Computed values

crystal & space group & method & remark & ω_max(Γ) [cm⁻¹] \\
\hline
Y2Pt2O7 & Fd-3m & DFT-HSE06 & without LO-TO splitting & 729 \\
Ca3NbO6 & Cmc21 & DFT-r2SCAN & without LO-TO splitting & 844 \\
Ruddlesden–Popper Sr3Ti2O7 & I4/mmm & DFT-HSE06 & without LO-TO splitting & 699 \\
Sm2MgTiO6 & P21/c & r²SCAN+U & without LO-TO splitting & 703 \\